Computed values

In3GaN2As2 (P3m1) | PBEsol | single-crystal elastic constant C33: 153.9 GPa | single-crystal elastic constant C44: 29.99 GPa | VRH Poisson's ratio: 0.320 | Vickers hardness HV from an empirical formula: 5.194 GPa | polycrystalline P-wave velocity: 4.599 km/s | transverse elastic wave velocity in the polycrystal: 2.364 km/s